r2SCAN run on Mn3O8Si [P-3m1, #164] finished: enthalpy of formation = -2.09 eV per atom
r2SCAN run on ScAlTiO5 [P-1] finished: enthalpy of formation = -3.43 eV per atom